Simulation summary

- Y4Mg5Sn6 (Cmc2_1, no. 36): r²SCAN nearest neighbours (Mg–Sn) 2.75 Å, nearest neighbours (Sn–Sn) 2.86 Å, nearest neighbours (Y–Sn) 3.12 Å
- Na2RuCl6 (P2_1/c, no. 14): r²SCAN nearest neighbours (Ru–Cl) 2.32 Å, nearest neighbours (Na–Cl) 2.80 Å
- Sr2ZnRuO6 (C2/m, no. 12): r²SCAN nearest neighbours (Ru–O) 1.91 Å, nearest neighbours (Zn–O) 2.05 Å, nearest neighbours (Sr–O) 2.53 Å
- La3Pt8Ga3 (C2/m): r²SCAN nearest neighbours (Pt–Ga) 2.49 Å, nearest neighbours (La–Pt) 2.97 Å
- ScFeGe2 (Pbam, no. 55): r²SCAN nearest neighbours (Fe–Ge) 2.44 Å, nearest neighbours (Ge–Ge) 2.50 Å, nearest neighbours (Sc–Ge) 2.73 Å
- CrRuIr2 (Pmm2): r²SCAN nearest neighbours (Cr–Ru) 2.65 Å, nearest neighbours (Cr–Ir) 2.66 Å, nearest neighbours (Ru–Ir) 2.66 Å
- Ce2PbAt2 (P-3m1): r2SCAN+rVV10 nearest neighbours (Ce–Pb) 3.21 Å, nearest neighbours (Ce–At) 3.37 Å
- Nd4V5Si4O22 (P-1, no. 2): r2SCAN+U nearest neighbours (Si–O) 1.59 Å, nearest neighbours (V–O) 1.95 Å, nearest neighbours (Nd–O) 2.40 Å
- Sc2Pd3Ga2 (C2/m, no. 12): r²SCAN nearest neighbours (Ga–Ga) 2.49 Å, nearest neighbours (Pd–Ga) 2.54 Å, nearest neighbours (Sc–Pd) 2.74 Å
- Ba3Au4Zn2In2 (P-3m1): r²SCAN nearest neighbours (Au–Zn) 2.71 Å, nearest neighbours (Au–In) 2.78 Å, nearest neighbours (Ba–Au) 3.40 Å
- SnClF3 (R-3): r2SCAN+rVV10 nearest neighbours (Sn–F) 2.03 Å, nearest neighbours (Sn–Cl) 2.28 Å
- Cs2LiSbCl6 (Fm-3m, no. 225): r2SCAN+rVV10 nearest neighbours (Li–Cl) 2.56 Å, nearest neighbours (Sb–Cl) 2.64 Å, nearest neighbours (Cs–Cl) 3.68 Å
- BaCa3Mg8 (R3m, no. 160): r²SCAN nearest neighbours (Mg–Mg) 3.11 Å, nearest neighbours (Ca–Mg) 3.61 Å, nearest neighbours (Ba–Mg) 3.71 Å
- Ac3PtO6 (P2/m, no. 10): r²SCAN nearest neighbours (Pt–O) 1.99 Å, nearest neighbours (Ac–O) 2.41 Å
- La6Ir3Te (P2_1/m, no. 11): r²SCAN nearest neighbours (La–Ir) 2.78 Å, nearest neighbours (La–Te) 3.37 Å
- La4SnAsTe2 (P2/m, no. 10): r2SCAN+rVV10 nearest neighbours (La–As) 3.11 Å, nearest neighbours (La–Sn) 3.16 Å, nearest neighbours (La–Te) 3.26 Å
- Sr2Pd8P (Amm2, no. 38): r²SCAN nearest neighbours (Pd–P) 2.26 Å, nearest neighbours (Pd–Pd) 2.66 Å, nearest neighbours (Sr–Pd) 3.05 Å
- TiMn2B2 (I4/mmm, no. 139): r²SCAN nearest neighbours (B–B) 1.73 Å, nearest neighbours (Mn–B) 2.17 Å, nearest neighbours (Ti–B) 2.52 Å
- RbNp(AsO4)2 (R-3, no. 148): r2SCAN+U nearest neighbours (As–O) 1.63 Å, nearest neighbours (Np–O) 2.14 Å, nearest neighbours (Rb–O) 3.13 Å
- RaPtH6 (R-3m, no. 166): r²SCAN nearest neighbours (Pt–H) 1.63 Å, nearest neighbours (Ra–H) 2.91 Å
- Mn2CrGeSe6 (R3, no. 146): r²SCAN nearest neighbours (Cr–Se) 2.53 Å, nearest neighbours (Mn–Se) 2.55 Å, nearest neighbours (Ge–Se) 2.63 Å
- CaMg2Ge2 (P4/nmm, no. 129): r²SCAN nearest neighbours (Mg–Ge) 2.55 Å, nearest neighbours (Ca–Mg) 3.38 Å
- LaNbRuGe2 (I-4m2, no. 119): r²SCAN nearest neighbours (Nb–Ge) 2.58 Å, nearest neighbours (Ru–Ge) 2.58 Å, nearest neighbours (La–Ge) 3.22 Å
- Ti2Al (Pnma, no. 62): r²SCAN nearest neighbours (Ti–Al) 2.77 Å
- K3OI (Pm-3m): r2SCAN+rVV10 nearest neighbours (K–O) 2.62 Å, nearest neighbours (K–I) 3.71 Å
- Fe5Ga (Cmmm, no. 65): r²SCAN nearest neighbours (Fe–Fe) 2.48 Å, nearest neighbours (Fe–Ga) 2.51 Å
- Sr2Cu3AuAs4 (P-4m2, no. 115): r²SCAN nearest neighbours (Cu–As) 2.43 Å, nearest neighbours (Au–As) 2.62 Å, nearest neighbours (Sr–As) 3.29 Å
- Ag2MnGeS4 (Pna2_1, no. 33): r²SCAN nearest neighbours (Ge–S) 2.23 Å, nearest neighbours (Mn–S) 2.40 Å, nearest neighbours (Ag–S) 2.51 Å
- AuC3NH5Cl (P21/m): r2SCAN+rVV10 nearest neighbours (H–C) 1.09 Å, nearest neighbours (N–C) 1.16 Å, nearest neighbours (Au–C) 1.91 Å, nearest neighbours (Au–Cl) 2.28 Å
- SrAu2Sn2 (I4/mmm): r²SCAN nearest neighbours (Au–Au) 2.72 Å, nearest neighbours (Au–Sn) 2.82 Å, nearest neighbours (Sr–Au) 3.53 Å
- La4SnBiN (Cmcm, no. 63): r2SCAN+rVV10 nearest neighbours (La–N) 2.40 Å, nearest neighbours (La–Sn) 3.26 Å, nearest neighbours (La–Bi) 3.46 Å
- CaCrIrO6 (P-31c, no. 163): r²SCAN nearest neighbours (Cr–O) 1.89 Å, nearest neighbours (Ir–O) 1.93 Å, nearest neighbours (Ca–O) 2.37 Å